## Lu2Cu2O5 (Pna21)
r2SCAN and HSE06 results
elastic constant (C44): 54.5 GPa
elastic constant (C55): 78.2 GPa
elastic constant (C66): 36.2 GPa

## orthorhombic Zn2TiON2 (Cmc21)
DFT (r2SCAN) results
elastic constant (C44): 45.3 GPa
elastic constant (C55): 46.2 GPa
elastic constant (C66): 48.1 GPa

## orthorhombic SiO2 (C222)
DFT (r2SCAN) results
elastic constant (C44): 10.4 GPa
elastic constant (C55): 44.4 GPa
elastic constant (C66): 17.4 GPa

## monoclinic Cd2Si2AsP3 (C2)
DFT (r2SCAN) results
elastic constant (C44): 51.1 GPa
elastic constant (C55): 33.7 GPa
elastic constant (C66): 54.6 GPa
elastic constant (C15): -18.2 GPa
elastic constant (C25): 3.2 GPa
elastic constant (C35): 10.1 GPa